Simulation summary

At the r²SCAN level, Ti4ZnGe7 (space group I-4m2, No. 119) shows a compression modulus of 119 GPa.

At the r²SCAN, against HSE06's band edges level, an Ag_i center in LaNb7O12 (space group P2_1/c, No. 14) shows a donor level below the CBM of 0.46 eV, an acceptor CTL w.r.t. VBM of 0.74 eV and a depth of the defect's deepest level from the nearer band edge of 0.46 eV.

According to r²SCAN+rVV10, the (210) surface of Cd5TeSe4 (space group I-4) has a surface energy of 0.45 J m-2.

At the r²SCAN level, La2MgSnO6 (space group P2_1/c, No. 14) shows a self-trapped electron level depth of 1.98 eV, a self-trapping energy of the electron polaron of 0.45 eV and a self-trapping energy of a metal- or metalloid-centered electron polaron of 0.45 eV.